When AgCu2Co2 (R3m, No. 160) is calculated with r²SCAN (remark: doubtful: it includes the strain energy of another functional's geometry), the formation energy is 0.25 eV per atom.